Simulation summary

Ge(111) with 1 ML on-top Cl (one per top Ge) and 21.7 O/nm² adsorbed, A = 1.25 nm² per surface cell | r2SCAN+rVV10 (remark: a rebuilt layer, which a real surface needn't reach; from a provisional projection) | baseline mean ICOHP per surviving Ge–Ge back bond, prior to modification, surface Ge that goes on to bond 3 added O -5.25 eV | mean ICOHP of the intact Ge–Ge back bonds after modification, for surface Ge bonded to 3 added O -5.50 eV
C (space group #227), boron–beryllium defect pair (B_C–Be_C), charge -1, atom: B with 3 C at 1.53 Å and 1 Be at 2.02 Å, part of the defect | r2SCAN ΔSCF (remark: such values missed their lab check, which had only other elements; one k-point can split like atoms by about 0.3 eV; less sure, as charge may have moved towards the hole) | B 1s XPS chemical shift vs. B on the C site (q = -1) 1.49 eV | final-state component of the B 1s CLS (vs. B_C with q = -1) -0.57 eV
(-111)-oriented monoclinic HfO2 after surface hydroxylation (2.3 × 10¹⁴ terminal and 2.3 × 10¹⁴ bridging OH groups/cm²), C atom (bonded to 3 H and C; one of 3 alike) of intact adsorbed dicobalt hexacarbonyl tert-butylacetylene, θ = 0.76 nm⁻² | HSE06 ΔSCF on r2SCAN+rVV10 geometries (remark: its lab check passed, but had no case like this; less sure, as electrons probably drifted into a level that the hole pulls down) | C 1s binding energy (referenced to the vacuum level of the adsorbate-free surface, calibrated to one measured line) 290.40 eV
MgO (space group #225), lithium–nitrogen defect pair (Li_Mg–N_O), charge +1, spin 1/2, about C1 symmetry, nucleus: O with 1 N at 1.44 Å, 1 Li at 1.92 Å and 3 Mg at 1.99 to 2.28 Å, 1.44 Å from the atom with the most spin | r2SCAN on HSE06 geometries (remark: this charge is never the stable one) | ¹⁷O quadrupole coupling constant -13.5 MHz | Voronoi spin population of the atom 0.141 electrons
RuAl (space group #221), randomly distributed substitutional Sb on Al sites, Al-site fraction 50%, overall site fraction 25.0/100, no phonons, direction-averaged | r2SCAN + Kubo-Greenwood on PBEsol geometries (remark: the extrapolation to zero broadening is over 20% unsure) | ρ0 31.0 μΩ·cm | ρ_res/c (c = defect concentration) 1.2 μΩ cm per % of sites
bare (001) surface of C54-TiSi2, C atom (in C6H7; bonded to H and 2 C, and to Ti of the surface; one of 4 alike) of reacted Pt(MeCp)Me3 (split into C3H9Pt (on Si and Ti) and C6H7 (on Ti)), θ = 0.64 nm⁻² | RPBE ΔSCF on r2SCAN+rVV10 geometries (remark: not checked against measurements; the thin slab distorts; the surface is metastable, as it has a lower form; other products may be lower) | core-level C 1s binding-energy shift (relative to C bonded to H, 2 C and Pt in gaseous Pt(MeCp)Me3, a mean over 4 such atoms, after adding the adsorbate-free surface's work function) -2.00 eV
OH-terminated α-cristobalite SiO2(101) bearing 4.9 single Si–OH groups per square nanometer, O atom (in C6H15O6Si; bonded to H and O; accepting an H bond from O, donating an H bond to O) of the adsorbed product of the step O-Si(OEt)3* + O3 → O-Si(OEt)2(OCHMe-OOOH)* (earlier: Si(OEt)4 binds at O-H and loses OEt as EtOH), θ = 0.61 nm⁻² | PBEsol ΔSCF on r2SCAN+rVV10 geometries (remark: its lab check passed, but had no case like this; the product may have lower forms; less sure, as electrons probably drifted into a level that the hole pulls down) | O 1s binding energy (referenced to the vacuum level of the adsorbate-free surface, calibrated to one measured line) 540.09 eV | ΔBE(O 1s) vs. the substrate peak 2.15 eV
rutile GeO2 (space group #136), germanium-vacancy-assisted migration of germanium-site tungsten, path: the lowest for long-range travel along one line, charge -2 | r²SCAN (remark: not checked against measurements) | lowest eigenvalue of the saddle-point elastic dipole tensor relative to the orientation-averaged ground state (positive for lattice expansion) 0.5 eV | intermediate principal value of the saddle-point elastic dipole tensor relative to the orientation-averaged ground state (positive = expansive) 7.2 eV | highest principal value of the activation elastic dipole tensor (saddle point minus orientation-averaged ground state, positive for expansion) 28.5 eV
the second transition state in the aqueous cleavage of the Si-N bond of Si(OSi(OH)3)(OH)2-NHSiH3 (a cluster model of nitride with silica on it) by HF with H3PO4, 3 further explicit waters, etchant at 1 mol/L, its parts already together, associative path; at this point: Si-N breaks | B3LYP-D4/C-PCM | d(Si–N) for the bond to the leaving group 2.406 angstrom | magnitude of the imaginary vibrational frequency 177 cm⁻¹
a regular As-As bond near the interface of Al2O3 on As-terminated GaAs(001), 1.0 Å into the GaAs from interface 1, the upper As-terminated (001) face of GaAs against Al2O3, total charge 0, reaction: As-As + NH3 → As-NH2 + H-As | r²SCAN (remark: one path at one site in one model; not checked against measurements) | initial-state energy on the reaction path, measured from the bare neutral site and isolated NH3 -0.73 eV | energy at the top of the minimum-energy path relative to the unreacted neutral site and isolated NH3 1.22 eV
vitreous Nb2O5, reaction Nb-O + HF → Nb-F + H-O of one molecule with one Nb-O bond, reacted configuration for one typical 1.83 Å bond, starting first shell of attacked Nb: 5 O, of departing O: 2 Nb, starting angle at O 136° | r2SCAN+rVV10 (remark: a learned potential made the glass; other bonds change too; the attacked bond doesn't fully break) | distance of the departing oxygen atom from the attacked niobium atom 2.07 angstrom | r(Nb_attacked–F_molecule) 2.17 angstrom | distance between the F of the molecule and the transferred H 2.34 angstrom | distance between the leaving O and the transferred H 0.99 angstrom
non-polar orthorhombic (Pbcn) HfO2 with La on 12.5% of the cation sites and compensating vacancies on 3.12% of the O sites, with the dopants filling adjacent cation planes in turn, normal to the polar phase's b axis, no applied stress or strain, modeled with a Hf28La4O62 cell | r2SCAN+rVV10 (remark: not checked against measurements) | shortest axis of the pseudocubic unit cell 5.073 angstrom | intermediate pseudo-cubic cell parameter 5.178 angstrom | maximum pseudocubic lattice parameter 5.561 angstrom
clean Ir(111) surface, band of the C-C stretch of CH3 bonded to C (mixed with the bend of CH bonded to two C and Ru; one mode per cell) at the reacting site after the step Ru(EtCp)2 → C14H17Ru* + H* (Ru(EtCp)2 dissociates at a C-H bond of an ethyl's CH3), A_cell = 1.0 nm² | r2SCAN+rVV10 (remark: not checked against measurements; the product may have lower forms) | IR intensity per cell from the dynamic dipole normal to the surface 0.0 km/mol
dissociation of adsorbed TaBr5 into adsorbed TaBr4 and Br on the Cl-covered, Si-terminated TaSi2(10-12) surface (7.9 Cl nm⁻²), lateral cell area: 1.53 nm² | harmonic transition-state theory on rev-vdW-DF2 (remark: this method missed its lab check on clean surfaces' barriers; the surface itself rearranges; the layer rearranges into a lower form than its reference; counts from the reactant's rearranged layer; the top may be too high, as its layer is in a higher form than the reactant's; may include a further rebuilding of the surface; may be too fast, as any rise to the separated fragments isn't counted) | log10 of the rate constant of the forward reaction in s⁻¹ at 200 °C 0.5 | log10 of the rate constant of the forward reaction in s⁻¹ at 300 °C 2.6 | log10 of the rate constant of the forward reaction in s⁻¹ at 400 °C 4.2
wurtzite AlN (space group P63mc), Na on Al's site, charge +1, spin 3/2, about C3v symmetry, nucleus: N with 3 Al at 1.86 Å and 1 Na at 2.22 Å, 3.49 Å from the atom with the most spin | HSE | p-orbital spin population in the atom's PAW sphere 0.203 electrons
HfO2:Li (Pca2₁, 6.25% cation-site substitution, 4.69% of O sites vacant for charge balance), unstressed, one Hf30Li2O61 SQS, uniform polarization inversion, polar → tetragonal → reversed polar | r2SCAN+rVV10 (remark: this method missed its lab check; the tetragonal structure is distorted; real films switch at far lower fields) | ideal coercive field from the steepest point of the switching energy profile, forward 9.1 MV/cm | backward intrinsic coercive field (maximum-slope estimate from the switching path) 11.8 MV/cm
CH3 adsorbate on a CoSi(100) slab with Co/Si termination and 1.9 preadsorbed C5H5 per nm², lateral cell area: 1.56 nm² | rev-vdW-DF2 | q_Bader(ads) -0.65 e | adsorbate-induced work function change -0.07 eV | largest harmonic frequency of the adsorbed species 3047 cm⁻¹
2H-MoTe2 (P63/mmc) substitutionally doped with selenium to 2.6×10²⁰ cm⁻³ (1% of the tellurium sites), bulk layered host at its undoped r2SCAN+rVV10 lattice constants, regularly spaced neutral dopants, without spin-orbit effects | r2SCAN on r2SCAN+rVV10 geometries (remark: not checked against measurements) | number of itinerant carriers in the host bands per dopant 0.00
BH3(a) → BH2(a) + H(a) on the Pt(111) facet | RPBE//rev-vdW-DF2 (remark: not checked against measurements) | energy change of the surface reaction, each species adsorbed on its own -0.12 eV
anatase TiO2 (001), hydroxylated with 4.7 terminal OH per nm², at a HF coverage of 4.7 per nm², A = 1.28 nm² per surface cell | r2SCAN+rVV10 (remark: a rebuilt layer, which a real surface needn't reach) | mean Bader charge of added F bonded to 2 Ti -0.74 e | mean F-Ti bond length for added F bonded to 2 Ti 1.993 angstrom
amorphous SiO2 on amorphous InGaZnO4 (model 2), O atom (bonded to 1 H at 0.97 Å, 1 Si at 1.69 Å and 1 In at 2.25 Å; bonded to the added H; 0.8 Å into the amorphous SiO2 from the interface) at N on O's site with added H (charge +5; spin moment 1 μB; 0.9 Å into the amorphous InGaZnO4 from the interface) in a stack | HSE06 ΔSCF (remark: atoms' shifts narrowly missed their lab check; one small model of the interface; the mean of any spin-split line; includes a wider rearrangement of the stack; an unsure alignment; atoms move off their sites) | O 1s core-level shift (CLS) referenced to the same atom in the defect-free cell 3.39 eV
AuAl2 (space group #225), suspended 1.17 nm diameter [100]-oriented nanowire, 36 atoms per unit cell, composition Al24Au12 | RPBE on rescaled r2SCAN geometries (remark: this method missed its lab check on elements' work functions; partly reconstructed from the ideal cut) | work function 4.34 eV
gaseous Ir(MeCp)(CO)2, name: dicarbonyl(methylcyclopentadienyl)iridium | binary-encounter-Bethe (BEB) theory on G0W0 levels//ωB97X-D3(BJ) (remark: not checked against measurements) | peak electron-impact TICS 27.4 Å² | peak position of the electron-impact ionization cross section 76 eV
reaction Ru(C6H6)(tmm)* → Ru(CH2C(CH)CH2)(C6H6)* + H* on Ru(0001) precovered with 7.5 CO per nm², 1.59 nm² cell, tmm: trimethylenemethane | RPBE//rev-vdW-DF2 | ETS(covered) − ETS(clean), both relative to the gas phase 0.88 eV
H interstitial in amorphous In-Si-O (In:Si = 5:1), q = -1, H attached to an O that binds In at 2.08 Å and 2.10 Å, with the second-nearest O 2.04 Å from H | r²SCAN (remark: a learned potential made the glass; this method's wavenumbers just missed their lab check) | harmonic wavenumber of the O–H stretching mode 3564 cm⁻¹ | O–H bond length 0.974 angstrom | Bader atomic charge of H 0.63 e
Mo(C6H6)2 adsorbed on Mo(321) precovered with 1.2 C6H6 per nm², 1.67 nm² cell | r2SCAN+rVV10//rev-vdW-DF2 (remark: the same calculation in rev-vdW-DF2 missed its lab check on clean surfaces; an adsorbate's ring lies on the surface, and has nearly left its metal) | chemisorption or physisorption energy (negative if bound) -5.03 eV | change in adsorbate binding energy from the clean surface (positive = weakened, negative = strengthened) 0.83 eV
clean NiSi(010) (Pnma setting, b the shortest axis), surface Si atom (bonded to 4 Ni and Si, and to Ta of the adsorbate; 0.1 Å above the adsorbate-free surface's top heavy atom) beside reacted TaF5 (split into F4Ta (on Si) and F (on Si)), θ = 0.89 nm⁻² | r2SCAN ΔSCF on r2SCAN+rVV10 geometries (remark: its lab check passed, but had no case like this; the thin slab distorts; the surface is metastable, as it has a lower form; other products may be lower) | Si 2p3/2 binding energy (referenced to the Fermi level, calibrated to one measured line) 98.88 eV | ΔBE(Si 2p3/2) vs. the substrate peak -0.69 eV | Si 2p3/2 core-level shift excluding final-state screening, relative to the same line of the substrate -0.74 eV | final-state relaxation term in BE(Si 2p3/2) − BE(substrate Si 2p3/2) 0.05 eV
initially unpassivated silver (111) surface with hydrogen adsorbed to an areal density of 4.6 atoms/nm², A = 0.86 nm² per surface cell | r2SCAN+rVV10 | N_broken (back bonds, per cell) 0
reactant complex of the gas-phase protolysis Al(CH3CH(CH3)O)(CH3)2 + CH3CH2OH → Al(CH3CH(CH3)O)(CH3CH2O)(CH3) + CH4, in the singlet electronic state | ωB97M-V//ωB97X-D3(BJ) (remark: not checked against measurements) | enthalpy minus the summed enthalpies of the isolated reactants, all at 298 K -87.6 kJ mol⁻¹
interstitial Si near the interface of HfO2/SiO2 on Si(001), 1.3 Å into the amorphous HfO2 from interface 2, the first interface of SiO2 with HfO2, bonded to 1 Hf + 3 O at charge +2, bonded to 3 O + 1 Si at charge 0 | HSE (remark: one site in one model) | net spin moment of the cell at charge 0 0.00 μB | d_min of the Si atom (bond to O, q = 0) 1.733 angstrom | atomic charge of Si in the intrinsic atomic orbital basis, charge state 0 0.62 e
polar orthorhombic (Pca21) Hf0.25Zr0.75O2 with Si on 3.12% of the cation sites, zero pressure, one Zr24Hf7SiO64 SQS | r²SCAN (remark: not checked against measurements) | unit-cell dimension a 5.294 angstrom | lattice constant b 5.049 angstrom | unit-cell dimension along the c axis 5.075 angstrom
one Si atom on freestanding O-doped porous graphene (one C₆ ring removed, O substituting for the 6 rim atoms), at the maximum of the minimum-energy path through the sheet | r2SCAN+rVV10 (remark: bonds of the sheet break open; within the noise) | harmonic wavenumber ν̃ of the 3rd highest guest mode (rigid sheet) 88 cm⁻¹